Q: What does LC-ωPBE-D3(BJ)/SMD//B3LYP-D4 give for the aqueous cleavage of the Sn-O bond of Sn(OH)3-OSn(OH)2CH3 (a cluster model of a tin-oxo resist) by HF2⁻ (3 further explicit waters, etchant at 1 mol/L, a path on which the metal first binds the new group) (remark: this method missed its lab check; includes the metal's uptake of water; the metal may hold too few waters; forms with a further bridge, which can be much lower, were left out)?
A: The Gibbs energy of the reactant complex relative to the separated reactants (25 °C) is -31.1 kJ/mol, the Gibbs energy of the first transition state relative to the separated reactants (Sn-F forms, 25 °C) is -10.2 kJ/mol, the Gibbs energy of the first intermediate relative to the separated reactants (with the bond whole and a new group other than water on the metal, 25 °C) is -70.7 kJ/mol, the Gibbs energy of the second transition state relative to the separated reactants (Sn-F forms, 25 °C) is -30.3 kJ/mol, the Gibbs energy of the second intermediate relative to the separated reactants (with the bond whole and a new group other than water on the metal, 25 °C) is -90.5 kJ/mol and the Gibbs energy of the third transition state relative to the separated reactants (Sn-O breaks, 25 °C) is -43.3 kJ/mol.

Task: estimate the PBE0-D3(BJ)/SMD//B3LYP-D4 result for Si–N scission in SiCN by F⁻(aq) with NH$_4$⁺(aq) (cluster model: Si(CH$_2$SiH$_3$)(OH)$_2$-NHSiH$_3$) (microsolvated by 3 additional H2O, c(preassociated etchant) = 1 mol/L, associative path) (remark: this method missed its lab check).
Answer: Gibbs energy of the reactant complex relative to the separated reactants (25 °C) 13.6 kJ/mol, Gibbs energy of the first transition state relative to the separated reactants (Si-F forms, 25 °C) 53.5 kJ/mol, Gibbs energy of the first intermediate relative to the separated reactants (adduct, 25 °C) 42.6 kJ/mol, Gibbs energy of the second transition state relative to the separated reactants (H transfer, 25 °C) 50.9 kJ/mol, Gibbs energy of the second intermediate relative to the separated reactants (adduct, 25 °C) 32.5 kJ/mol and Gibbs energy of the third intermediate relative to the separated reactants (adduct, 25 °C) 39.3 kJ/mol

Q: What does DLPNO-CCSD(T)/CBS//B3LYP-D4 plus ωB97M-V/SMD solvation give for the reaction of HF$_2$⁻ with the SiGe oxide model cluster Ge(OH)$_3$-OSiH$_3$ in water that breaks the Ge–O bond (A-type (associative) path, +1 explicit H2O, 1 M etchant) (remark: this method missed its lab check; with so few waters the separated reactants lie too high, so the etchant seems too reactive)?
A: The Gibbs energy of the reactant complex relative to the separated reactants (25 °C) is 11.5 kJ/mol, the Gibbs energy of the first transition state relative to the separated reactants (Ge-F forms, 25 °C) is 23.2 kJ/mol, the Gibbs energy of the intermediate relative to the separated reactants (adduct, 25 °C) is 16.4 kJ/mol, the Gibbs energy of the second transition state relative to the separated reactants (Ge-O breaks and H transfer, 25 °C) is 34.1 kJ/mol and the Gibbs energy of the product complex relative to the separated reactants (25 °C) is 0.5 kJ/mol.

Q: What does PBE0-D3(BJ)/SMD//B3LYP-D4 give for the aqueous cleavage of the Si-N bond of SiCl(OH)2-NHSiH3 (a cluster model of nitride with leftover Cl) by OH⁻ with N(CH3)4⁺ (3 further explicit waters, etchant at 1 mol/L, its parts already together, associative path) (remark: this method missed its lab check)?
A: The Gibbs energy of the reactant complex relative to the separated reactants (25 °C) is -35.5 kJ/mol, the Gibbs energy of the first transition state relative to the separated reactants (Si-O forms and H transfer, 25 °C) is 28.3 kJ/mol, the Gibbs energy of the first intermediate relative to the separated reactants (adduct, 25 °C) is -26.0 kJ/mol, the Gibbs energy of the second transition state relative to the separated reactants (H transfer, 25 °C) is 33.9 kJ/mol, the Gibbs energy of the second intermediate relative to the separated reactants (adduct, 25 °C) is 7.5 kJ/mol and the Gibbs energy of the third transition state relative to the separated reactants (Si-N breaks, 25 °C) is 13.9 kJ/mol.

Task: estimate the PBE0-D3(BJ)/SMD//B3LYP-D4 result for the aqueous cleavage of the Si-O bond of SiF3-OZr(OH)3 (a cluster model of a silicate of Zr) by OH⁻ (3 further explicit waters, etchant at 1 mol/L, associative path) (remark: this method missed its lab check; includes the metal's uptake of water; the metal may hold too few waters; forms with a further bridge, which can be much lower, were left out).
Answer: Gibbs energy of the reactant complex relative to the separated reactants (25 °C) -60.4 kJ/mol, Gibbs energy of the first transition state relative to the separated reactants (Si-O forms and H transfer, 25 °C) -34.4 kJ/mol, Gibbs energy of the first intermediate relative to the separated reactants (adduct, 25 °C) -76.7 kJ/mol, Gibbs energy of the second transition state relative to the separated reactants (2 H transfers, 25 °C) -39.9 kJ/mol, Gibbs energy of the second intermediate relative to the separated reactants (adduct, 25 °C) -55.4 kJ/mol and Gibbs energy of the third transition state relative to the separated reactants (Si-O forms and H transfer, 25 °C) -32.0 kJ/mol

Task: estimate the ωB97M-V/SMD//B3LYP-D4 result for the reaction of the F⁻ anion with GeH$_2$(SiH$_3$)–SiH$_3$ (model compound for SiGe) that cleaves the Ge–Si linkage in water (direct mechanism with no adduct intermediate, 2 additional explicit waters, etchant concentration 1 mol/L) (remark: this method missed its lab check).
Answer: Gibbs energy of the reactant complex relative to the separated reactants (25 °C) 35.0 kJ/mol, Gibbs energy of the first transition state relative to the separated reactants (Ge-F forms, Ge-O forms and Ge-Si breaks, 25 °C) 152.9 kJ/mol, Gibbs energy of the intermediate relative to the separated reactants (with the bond broken and a new group on the center, 25 °C) 145.7 kJ/mol, Gibbs energy of the second transition state relative to the separated reactants (H transfer, 25 °C) 152.4 kJ/mol and Gibbs energy of the product complex relative to the separated reactants (25 °C) 38.3 kJ/mol

Task: estimate the ωB97M-V/C-PCM//B3LYP-D4 result for the Si-O bond-breaking step in wet etching of a silylated oxide or low-k film by aqueous HF$_2$⁻ (cluster model SiH(CH$_3$)$_2$-OSiH$_3$) (associative attack at 1 molar etchant, with 3 more water molecules included explicitly) (remark: this method missed its lab check).
Answer: Gibbs energy of the reactant complex relative to the separated reactants (25 °C) 39.3 kJ/mol, Gibbs energy of the first transition state relative to the separated reactants (Si-F forms, 25 °C) 84.9 kJ/mol, Gibbs energy of the intermediate relative to the separated reactants (adduct, 25 °C) 53.3 kJ/mol, Gibbs energy of the second transition state relative to the separated reactants (Si-O breaks and H transfer, 25 °C) 66.2 kJ/mol and Gibbs energy of the product complex relative to the separated reactants (25 °C) 41.5 kJ/mol

Q: What does PBE0-D3(BJ)/SMD//B3LYP-D4 give for the aqueous cleavage of the Si-N bond of SiF3-NHSi(NH2)3 (a cluster model of silicon nitride) by HF2⁻ (3 further explicit waters, etchant at 1 mol/L, associative path) (remark: this method missed its lab check)?
A: The Gibbs energy of the reactant complex relative to the separated reactants (25 °C) is 18.6 kJ/mol, the Gibbs energy of the first transition state relative to the separated reactants (Si-F forms, 25 °C) is 36.1 kJ/mol, the Gibbs energy of the first intermediate relative to the separated reactants (adduct, 25 °C) is -40.0 kJ/mol, the Gibbs energy of the second transition state relative to the separated reactants (Si-F forms, 25 °C) is -1.8 kJ/mol, the Gibbs energy of the second intermediate relative to the separated reactants (adduct, 25 °C) is -36.5 kJ/mol and the Gibbs energy of the third transition state relative to the separated reactants (H transfer, 25 °C) is -19.1 kJ/mol.

Task: estimate the LC-ωPBE-D3(BJ)/SMD//B3LYP-D4 result for Si–N bond cleavage in the silicon oxynitride cluster model Si(OSiH$_3$)$_3$-NHSiH$_3$ by H$_3$PO$_4$ together with H$_3$O⁺ in aqueous solution (microsolvated by 3 additional H2O, c(preassociated etchant) = 1 mol/L, associative path) (remark: this method missed its lab check).
Answer: Gibbs energy of the reactant complex relative to the separated reactants (25 °C) 27.8 kJ/mol, Gibbs energy of the first transition state relative to the separated reactants (Si-O forms, 25 °C) 34.8 kJ/mol, Gibbs energy of the intermediate relative to the separated reactants (adduct, 25 °C) 2.7 kJ/mol, Gibbs energy of the second transition state relative to the separated reactants (Si-N breaks, 25 °C) 19.5 kJ/mol and Gibbs energy of the product complex relative to the separated reactants (25 °C) -41.8 kJ/mol

Q: What does ωB97M-V/C-PCM//B3LYP-D4 give for the aqueous cleavage of the Si-O bond of SiF-O at a corner of the cube Si8O12, whose other corners bear H (a cluster model of SiO2) by HF2⁻ (3 further explicit waters, etchant at 1 mol/L, associative path) (remark: this method missed its lab check)?
A: The Gibbs energy of the reactant complex relative to the separated reactants (25 °C) is 36.9 kJ/mol, the Gibbs energy of the first transition state relative to the separated reactants (Si-F forms, 25 °C) is 49.4 kJ/mol, the Gibbs energy of the first intermediate relative to the separated reactants (adduct, 25 °C) is 26.5 kJ/mol, the Gibbs energy of the second transition state relative to the separated reactants (Si-F forms and H transfer, 25 °C) is 49.1 kJ/mol, the Gibbs energy of the second intermediate relative to the separated reactants (adduct, 25 °C) is 39.6 kJ/mol and the Gibbs energy of the third intermediate relative to the separated reactants (adduct, 25 °C) is 20.8 kJ/mol.

Task: estimate the ωB97M-V/SMD//B3LYP-D4 result for Ge–O bond cleavage in GeH(SiH$_3$)$_2$-OH (a cluster model of SiGe) by HF in aqueous solution (associative attack at 1 molar etchant, with 3 more water molecules included explicitly) (remark: this method missed its lab check).
Answer: Gibbs energy of the reactant complex relative to the separated reactants (25 °C) 17.8 kJ/mol, Gibbs energy of the first transition state relative to the separated reactants (Ge-F forms and 4 H transfers, 25 °C) 61.8 kJ/mol, Gibbs energy of the intermediate relative to the separated reactants (adduct, 25 °C) 2.2 kJ/mol and Gibbs energy of the product complex relative to the separated reactants (25 °C) 4.9 kJ/mol

Q: What does r²SCAN-D4/SMD//B3LYP-D4 give for the aqueous cleavage of the Si-C bond of Si(OH)$_3$-CH$_2$F (a cluster model of a low-k film, as made or after a plasma) by OH⁻ (associative attack at 1 molar etchant, with 3 more water molecules included explicitly) (remark: this method missed its lab check)?
A: The Gibbs energy of the reactant complex relative to the separated reactants (25 °C) is -18.4 kJ/mol, the Gibbs energy of the first transition state relative to the separated reactants (Si-O forms, 25 °C) is 28.5 kJ/mol, the Gibbs energy of the intermediate relative to the separated reactants (adduct, 25 °C) is 4.4 kJ/mol, the Gibbs energy of the second transition state relative to the separated reactants (Si-C breaks and H transfer, 25 °C) is 88.0 kJ/mol and the Gibbs energy of the product complex relative to the separated reactants (25 °C) is -122.3 kJ/mol.